transition-state theory on optB88-vdW//r²SCAN+rVV10 run on amorphous Si3N4 with 4.3 NH2 and 4.3 NH per nm², reaction N-H* + Ru(EtCp)(dmpd) → N-Ru(dmpd)* + EtCpH (Ru(EtCp)(dmpd) = (2,4-dimethylpentadienyl)(ethylcyclopentadienyl)ruthenium) at a full inhibitor layer of acetylacetone (enol) (bound by Hacac + NH2* → C5H7O2* + NH3; 3.4 per nm²), less one molecule per cell,, 1.16 nm² cell, gas at 10 Pa (remark: not checked against measurements; a spectator ligand has slipped on or left its metal; crowded by its periodic images; its edge-sharing tetrahedra may be unusually reactive; one patch of a glass that a learned potential made; the slab has a lower form; with estimated vibrations) finished: log10 of the net turnover frequency in s⁻¹ at 150 °C, neglecting competing reactions = -28.6, log10 of the net turnover frequency in s⁻¹ at 250 °C, neglecting competing reactions = -23.6, log10 of the net turnover frequency in s⁻¹ at 350 °C, neglecting competing reactions = -20.2
PBEsol ΔSCF on r²SCAN+rVV10 geometries run on hydroxylated m-ZrO2(-111) at a bridging OH coverage of 4.5 nm⁻², O atom (in C9H17N2O3Zr; bonded to O and C; one of 2 alike) of the adsorbed product of the step O-Zr(C5H5)(NMe2)2* + O3 → O-Zr(NMe2)2(C5H5O3)* (earlier: ZrCp(NMe2)3 binds at O-H and loses NMe2 as HNMe2), adsorbed at an areal density of 0.75/nm² (remark: its lab check passed, but had no case like this; the product may have lower forms; less sure, as electrons probably drifted into a level that the hole pulls down) finished: BE(O 1s) relative to E_vac of the surface prior to adsorption (single-line experimental calibration) = 538.13 eV, XPS chemical shift of O 1s from the substrate component = 3.30 eV
r²SCAN+rVV10 on rev-vdW-DF2 geometries run on bare Rh(111), ordered monolayer of the thiol C4H10S (R-SH → RS* + ½ H2, R = butyl) (remark: not checked against measurements; a small difference, which magnifies errors) finished: incremental reaction energy per added molecule (4.02 → 4.60 nm⁻², negative if exothermic) = -1.9 eV, incremental reaction energy per added molecule (4.60 → 5.36 nm⁻², negative if exothermic) = -1.5 eV
DD-PBE0 on HSE06 geometries run on aluminium nitride, native N interstitial, charge -2, spin 1/2, about Cs symmetry, nucleus: Al with 5 N at 1.92 to 2.06 Å, 1.97 Å from the atom with the most spin (remark: this charge is never the stable one; the sign means little, as η is near 1) finished: e²qQ/h of ²⁷Al = 0.79 MHz